Simulation summary

We ran DFT (r2SCAN) on Lu₂AsPO₈ (I-4m2) and found that its longitudinal wave speed cL in a polycrystal is 6.162 km s⁻¹, its polycrystalline shear wave velocity is 3.286 km s⁻¹ and its θD^el is 475.9 K.